DFT results

Formula & Symmetry & System & Method & Remark & Substitution energy [eV] \\
\hline
ordered Ga$_{0.2}$Al$_{0.8}$P & Cm & substitutional Cd on the Al site (site 1 of 4), 1/12 substitution & DFT (PBEsol) & doubtful: it includes the strain energy of another functional's geometry & 2.00 \\
ordered Ta$_{0.75}$Nb$_{0.25}$S$_2$ & Pmm2 & substitutional Cl on the S site (site 1 of 4), 1/16 substitution & optB88-vdW & doubtful: it includes the strain energy of another functional's geometry & -0.75 \\
zinc-blende gallium antimonide & - & substitutional Ge on the Ga site, 1/16 substitution & PBE+D3(BJ) & doubtful: it includes the strain energy of another functional's geometry & 1.02 \\
ordered CdS$_{0.5}$Se$_{0.5}$ & P4/mmm & substitutional Cl on the S site, 1/8 substitution & DFT (PBEsol) & doubtful & -0.80 \\
TaWSe$_4$ & P$\bar{6}$m2 & substitutional I on the Se site (next to 3 W), 1/16 substitution & PBE+D3(BJ) & - & 0.83 \\
ordered AlSb$_{0.5}$As$_{0.5}$ & P$\bar{4}$m2 & substitutional Te on the As site, 1/8 substitution & PET-OMat-S (machine-learned potential) & - & 0.36 \\
Ti$_2$HfCN$_2$ & P$\bar{3}$m1 & substitutional W on the Ti site, 1/8 substitution & SCAN & doubtful: it includes the strain energy of another functional's geometry & 2.93 \\
Mg$_3$CdZn$_2$O$_6$ & P3m1 & substitutional Bi on the Mg site (site 3 of 3), 1/9 substitution & MACE-MPA-0 (machine-learned potential) & - & 4.76 \\
WSeTe & P6$_3$mc & substitutional I on the Te site, 1/8 substitution & DFT-LDA & doubtful: it includes the strain energy of another functional's geometry & 0.56 \\
C16 Zr$_2$Rh & - & substitutional Fe on the Rh site, 1/8 substitution & DFT (r2SCAN) & - & 1.90 \\
cubic BaSnO3 & Pm-3m & K substituting for Ba, 1 in 7 & DFT (PBE) & doubtful: it includes the strain energy of another functional's geometry & 4.41 \\
antiperovskite Na$_3$OCl & - & substitutional Te on the Cl site, 1/8 substitution & DFT-LDA & - & 3.17 \\